Calculated properties

[DFT (r2SCAN)] IrWO5 (Amm2): enthalpy of formation = -1.50 eV/atom
[PET-OMat-S+D3(BJ) (machine-learned potential)] CuPt-ordered In0.5Al0.5P, (0001)-plane biaxial strain: -3%: E_strain = 20.22 meV per atom, mean in-plane stress (negative in compression) = -4.964 GPa
[MACE-MPA-0 (machine-learned potential)] Ni5Ag (P4/mmm): compression modulus = 170 GPa
[r2SCAN+rVV10] lead monoxide (#87), shear strain of +3.6% between the [100] and [001] directions (remark: without LO-TO splitting): top zone-centre optical mode = 531 cm⁻¹
[DFT-LDA] Co2Sn3 (P-3m1): softest optical mode frequency at q = 0 (negative if unstable) = 102.0 cm⁻¹
[WC] yttrium orthoaluminate (#156) (remark: doubtful: it includes the strain energy of another functional's geometry): enthalpy of formation = -3.08 eV/atom; vs experiment: YAlO3 (perovskite, Pnma): formation enthalpy = -1813.4 kJ/mol (298 K)
[MACE-MPA-0 (machine-learned potential)] TlK4CuO2S (P4/mmm): elastic stiffness c44 = 4.20 GPa, ν (Hill average) = 0.348, aggregate compressional wave velocity V_P = 3.267 km s⁻¹, aggregate shear-wave velocity V_S = 1.577 km s⁻¹, Debye temperature from elastic constants = 174.2 K
[DFT (r2SCAN)] Sc3Ga4Si2 (scandium gallium silicide) (#189): mean density of states in a window of roughly ±0.2 eV centred on E_F = 0.383 states/eV per atom
[PET-OMAD-S (machine-learned potential)] Hg3SnSeTe3 (P4/mmm): elastic stiffness c44 = 12.96 GPa, ν (Hill average) = 0.347, aggregate compressional wave velocity V_P = 2.921 km s⁻¹, aggregate shear-wave velocity V_S = 1.414 km s⁻¹, Debye temperature from elastic constants = 158.0 K
[HISS] rock-salt indium(III) arsenide, -4.5% uniaxial strain parallel to [110]: calculated band gap = 0.00 eV; vs experiment: unstrained InAs (phase not stated): band gap = 0.36 eV (300 K, thermal band gap)
[DFT (PBEsol)] HfW3B4 (Pmm2): Debye temperature from elastic constants = 548.5 K
[DFT (PBEsol)] intermetallic WRu3 (#65), constrained to the WMo3 lattice: softest optical mode frequency at q = 0 (negative if unstable) = -201.3 cm⁻¹
[SevenNet-l3i5+D3(BJ) (machine-learned potential)] RbGaH4 (rubidium gallium hydride) (#216), (111)-plane biaxial strain: +1%, cell clamped out of plane: E_strain = 0.321 meV per atom, mean in-plane stress (negative in compression) = 0.295 GPa
[DFT (r2SCAN)] Zr4N (zirconium nitride) (#221): ν (Hill average) = 0.274, aggregate compressional wave velocity V_P = 5.950 km s⁻¹, aggregate shear-wave velocity V_S = 3.320 km s⁻¹, Debye temperature from elastic constants = 412.4 K
[DFT-LDA] LaCl2Br (#166): mean atomic volume = 25.9 Å3/atom
[SevenNet-l3i5 (machine-learned potential)] Al2PAsO8 (#65): softest optical mode frequency at q = 0 (negative if unstable) = 186.4 cm⁻¹
[MACE-MPA-0 (machine-learned potential)] intermetallic TiCr5Ga2 (#115): softest optical mode frequency at q = 0 (negative if unstable) = 135.9 cm⁻¹
[PET-OMat-S (machine-learned potential)] intermetallic Ti6Mn3Al2Tl (#65): modulus of rigidity (Hill average) = 54.47 GPa, isotropic Young's modulus in the Voigt–Reuss–Hill (VRH) scheme = 143.5 GPa, ν (Hill average) = 0.317, aggregate compressional wave velocity V_P = 5.636 km s⁻¹, aggregate shear-wave velocity V_S = 2.916 km s⁻¹, Debye temperature from elastic constants = 391.1 K
[r2SCAN+D3(BJ)-ATM] YSeO3F (#11), -1.5% uniaxial strain parallel to [100]: mean atomic volume = 16.4 Å3/atom
[rVV10] Hf3SnSe8 (hafnium tin selenide) (#164): mean density of states in a window of roughly ±0.4 eV centred on E_F = 0.264 states/eV per atom, E_mix (ref. SnSe2 and HfSe2, both P-3m1) = 37.61 meV per atom
[HISS] Y10PN (#10), (001)-plane biaxial strain: +2%: mean atomic volume = 30.7 Å3/atom
[PET-OMat-S (machine-learned potential)] ordered NaSe0.25S0.75 (#156): compression modulus = 24 GPa
[rVV10] Hf2SnSe4Te2 (#12): average distance from Hf to its 6 nearest neighbors = 2.814 Å, average distance from Sn to its 6 nearest neighbors = 2.831 Å
[MS2] intermetallic YCuGa5 (#123): mean atomic volume = 17.6 Å3/atom